According to RPA+ on HSE06's orbitals, Ge migration by the vacancy mechanism in Al2O3 (θ-phase, on Al's site, paired with a vacancy of Al, charge -2) (remark: this method missed its lab check) has a migration barrier (along [0 1 0]) of 3.10 eV.
At the RPA+ on r2SCAN's orbitals level, V_Mg-mediated Li_Mg diffusion in MgO (triply negative) (remark: The guest and the vacancy have formal charges of one sign, so they may repel, and be kept together only by the definition; this method missed its lab check) shows a migration barrier (in all three dimensions) of 1.43 eV.
According to RPA+ on HSE06's orbitals, As_i diffusion in CdTe (singly negative) (remark: this method missed its lab check) has a migration barrier (in all three dimensions) of 0.56 eV.
At the r2SCAN on a learned potential's paths level, fluorine vacancy hopping in rhombohedral YOF (space group R-3m, #166) (ion charge: -1, path: the easiest) shows a migration barrier of 0.13 eV.
At the HSE level, Mo_i diffusion in bixbyite In2O3 (net charge +6) (remark: r2SCAN's barrier changed by -0.56 eV from the smaller supercell to the larger, so it may not be converged in the cell's size; In r2SCAN another form that isn't compact lies up to 0.7 eV below the one that the barrier counts from; The lowest form's or the saddle's largest moves, in the smaller cell and then in HSE06, add up to over 0.8 Å, so HSE06's value is less sure) shows a migration barrier (in all three dimensions) of 2.20 eV.
At the r²SCAN level, Br_i diffusion in polar orthorhombic HfO2 (singly negative) (remark: In r2SCAN a form with the displaced host atom further from the guest, or the host further rearranged, lies up to 0.3 eV below the lowest compact form) shows a migration barrier (along [0 0 1]) of 1.09 eV, a upper bound on the migration barrier (within the (0 1 0) plane) of 1.33 eV and a upper bound on the migration barrier (in all three dimensions) of 3.08 eV.
At the HSE level, B_i diffusion in zincblende ZnS (singly negative) (remark: this method missed its lab check) shows a migration barrier (in all three dimensions) of 0.68 eV.
At the HSE level, Be_i diffusion in bulk 2H-MoS2 (doubly positive) shows a migration barrier (within the (0 0 1) plane) of 0.71 eV.
At the HSE level, He_i diffusion in rhombohedral LaAlO3 (net charge 0) shows a migration barrier (in all three dimensions) of 0.89 eV.
At the r²SCAN level, O migration by the interstitial mechanism in Ge (space group Fd-3m) (diamond-cubic, charge 0) (remark: At the highest saddle the closed shell isn't the lowest electronic state) shows a migration barrier (in all three dimensions) of 2.07 eV.
At the RPA+ on r2SCAN's orbitals level, Li migration by the interstitial mechanism in WSe2 (bulk 2H, charge +1) (remark: this method missed its lab check) shows a migration barrier (within the (0 0 1) plane) of 0.54 eV.
According to HSE, Mg_i diffusion in 4H-SiC (doubly positive) has a migration barrier (within the (0 0 1) plane) of 2.52 eV.
According to HSE, B_i diffusion in GaAs (singly negative) has a migration barrier (in all three dimensions) of 0.97 eV.
At the HSE level, Sn_i diffusion in ZnO (doubly positive) (remark: this method missed its lab check) shows a migration barrier (within the (0 0 1) plane) of 1.08 eV.
At the CCSD(T) embedded in RPA+ level, V_As-mediated S_As diffusion in AlAs (doubly negative) (remark: The program warned of gap_may_close; this method missed its lab check) shows a migration barrier (in all three dimensions) of 2.82 eV.
At the r²SCAN level, Ru_i diffusion in AlN (singly positive, unpaired electrons: 1) (remark: r2SCAN's barrier changed by +0.38 eV from the smaller supercell to the larger, so it may not be converged in the cell's size; The lowest form's or the saddle's largest moves, in the smaller cell and then in HSE06, add up to over 0.8 Å, so HSE06's value is less sure) shows a migration barrier (within the (0 0 1) plane) of 1.58 eV and a upper bound on the migration barrier (in all three dimensions) of 2.47 eV.
At the RPA+ on r2SCAN's orbitals level, Mn migration by the interstitial mechanism in BAs (zinc-blende, charge 0, unpaired electrons: 3) (remark: this method missed its lab check) shows a migration barrier (in all three dimensions) of 1.82 eV.
According to r²SCAN, Cl migration by the interstitial mechanism in BN (space group P63/mmc) (hexagonal, charge +1) (remark: The lowest form's or the saddle's largest moves, in the smaller cell and then in HSE06, add up to over 0.8 Å, so HSE06's value is less sure) has a migration barrier (within the (0 0 1) plane) of 0.11 eV.
At the RPA+ on r2SCAN's orbitals level, As_i diffusion in GaP (singly positive) shows a migration barrier (in all three dimensions) of 0.83 eV.
At the RPA+ on r2SCAN's orbitals level, Cl_i diffusion in zircon-type ZrSiO4 (singly positive) (remark: this method missed its lab check) shows a migration barrier (along [0 0 1]) of 0.31 eV.
According to r²SCAN, Si_i diffusion in rutile TiO2 (net charge +4) has a migration barrier (along [0 0 1]) of 0.25 eV and a upper bound on the migration barrier (in all three dimensions) of 1.72 eV.
According to HSE, V_O-mediated S_O diffusion in hexagonal La2O3 (doubly positive) has a migration barrier (within the (0 0 1) plane) of 1.47 eV.
At the RPA+ on r2SCAN's orbitals level, Cr_i diffusion in Si (singly positive, unpaired electrons: 5) shows a migration barrier (in all three dimensions) of 0.78 eV.
According to CCSD(T) embedded in RPA+, B migration by the interstitial mechanism in ZrO2 (tetragonal, charge +3) (remark: With this defect the whole of the smaller supercell can distort from the tetragonal structure, and fall in r2SCAN by 0.2 eV; In earlier runs, with structures that HSE06 relaxed itself, its barrier was 1.13 eV, so r2SCAN's may not suit this or the later methods; this method missed its lab check) has a migration barrier (within the (0 0 1) plane) of 1.32 eV.
At the r²SCAN level, Sn migration by the interstitial mechanism in ZnTe (space group F-43m) (zinc-blende, charge +2) shows a migration barrier (in all three dimensions) of 0.99 eV.
According to r2SCAN on a learned potential's paths, nitrogen vacancy hopping in tetragonal BiTh2N2 (space group I4/mmm, #139) (path: the easiest) has a migration barrier of 1.20 eV.
At the r²SCAN level, Zn_i diffusion in bulk 2H-WS2 (doubly positive) shows a migration barrier (within the (0 0 1) plane) of 0.54 eV.
At the r2SCAN on a learned potential's paths level, barium vacancy hopping in orthorhombic Ba2Al6O11 (space group Pnnm, #58) (ion charge: 2, path: the easiest) shows a migration barrier of 2.36 eV.
At the RPA+ on HSE06's orbitals level, Ti_i diffusion in β-Ga2O3 (doubly positive) (remark: In r2SCAN a form with the displaced host atom further from the guest, or the host further rearranged, lies up to 0.2 eV below the lowest compact form; In r2SCAN, at the highest saddle, a mostly filled level lies 0.21 eV above the host's conduction edge, so with that method's gap the defect may not hold this charge there; The program warned of excitonic_instability at the lowest form or on the highest hop, so an electronic state may not be the lowest; At the highest saddle the closed shell isn't the lowest electronic state; HSE06's gap at that k-point is only 0.41 eV in one structure, and the RPA is unsure at small gaps; HSE06's own value at that k-point differs by 0.38 eV from that with the cell's usual sampling, so the defect's levels disperse or its state differs; The program warned of excitonic_instability and gap_may_close; this method missed its lab check) shows a migration barrier (along [0 0 1]) of 1.46 eV.
At the r2SCAN on a learned potential's paths level, copper vacancy hopping in chalcopyrite CuAlSe2 (space group I-42d, #122) (ion charge: 1, path: the easiest) shows a migration barrier of 0.84 eV.
According to CCSD(T) embedded in RPA+, C_i diffusion in bixbyite Y2O3 (doubly negative) (remark: this method missed its lab check) has a migration barrier (along [0 1 0]) of 1.49 eV.
According to CCSD(T) embedded in RPA+, potassium vacancy hopping in rocksalt KH (singly negative) has a migration barrier (one hop, over the shortest distance, 4.00 Å) of 0.51 eV.